Computed values

Task: estimate the r²SCAN result for DyNiSn [Pnma].
Answer: intrinsic resistivity at 300 K 38.3 uOhm cm

Task: estimate the r²SCAN result for N₄O₂Zr₉ [P3̄c1, trigonal].
Answer: intrinsic resistivity at 300 K 63.4 uOhm cm